First-principles data

We ran r2SCAN+U on ZnCrPuO6 (space group #163) and found that its μ0M is 0.45 T.
We ran r2SCAN+U on Fr2AgPuBr6 (space group #225) and found that its μ0M is 0.16 T.
When Tl3Cr2UTe6 (space group C2/m) is calculated with r2SCAN+rVV10, the μ0M is 0.29 T and the spin polarization at EF is 95 %.
When Y2Cr4Co3C3 (space group #15) is calculated with r2SCAN, the μ0M is 0.85 T and the spin polarization at EF is 7 %.
We ran r2SCAN on Ce3InS6 (space group P21212) and found that its μ0M is 0.050 T.
When Sc3ZrIr (space group #12) is calculated with r2SCAN, the μ0M is 0.042 T and the spin polarization at EF is 14 %.
When CuAlF6 (space group #148) is calculated with r2SCAN, the μ0M is 0.27 T.
We ran r2SCAN on Rb3Na2InF9 (space group #164) and found that its μ0M is 0.047 T and its spin polarization at EF is -100 %.
When LiMoF6 (space group C2/m) is calculated with r2SCAN+U, the μ0M is 0.11 T.
When CrV3O8 (space group Cm) is calculated with r2SCAN+U, the μ0M is 0.43 T.
When BaAg5S4 (space group #2) is calculated with r2SCAN+rVV10, the μ0M is 0.035 T and the spin polarization at EF is -9 %.
We ran r2SCAN+U on Rb3MoF6 (space group P21/c) and found that its μ0M is 0.18 T.
When Ba2U3S8 (space group #12) is calculated with r2SCAN+rVV10, the μ0M is 0.18 T and the spin polarization at EF is 100 %.
We ran r2SCAN on FeTi4S8 (space group #12) and found that its μ0M is 0.12 T and its spin polarization at EF is -54 %.
When SrNi9Zn4 (space group #140) is calculated with r2SCAN, the μ0M is 0.13 T and the spin polarization at EF is -48 %.
We ran r2SCAN+U on Bi2Cu(SeO3)4 (space group P21/c) and found that its μ0M is 0.039 T.
When MnNi9Si2 (space group #123) is calculated with r2SCAN, the μ0M is 0.62 T and the spin polarization at EF is -50 %.
When SrLaSn2 (space group Pmc21) is calculated with r2SCAN, the μ0M is 0.046 T and the spin polarization at EF is -20 %.
We ran r2SCAN+U on Sr2FeNpO6 (space group #14) and found that its μ0M is 0.42 T.
When Ta4Fe3 (space group #191) is calculated with r2SCAN, the μ0M is 0.54 T and the spin polarization at EF is 23 %.
We ran r2SCAN on Rb2CdPu3O12 (space group #1) and found that its μ0M is 0.070 T.
When MnPd4Cu4 (space group #139) is calculated with r2SCAN, the μ0M is 0.45 T and the spin polarization at EF is -11 %.
When La2Y2Ru (space group C2/m) is calculated with r2SCAN, the μ0M is 0.035 T and the spin polarization at EF is 1 %.
When La6C3F2 (space group C2/m) is calculated with r2SCAN, the μ0M is 0.061 T and the spin polarization at EF is 0.0 %.